DFT-r2SCAN gives the neutral vacancy (V_{Al}) (site 2 of 2) in dhcp Al (36-atom supercell) an average outward breathing displacement of the defect's nearest neighbours of -0.025 Å and a displacement d_max of the most displaced host atom of 0.041 Å.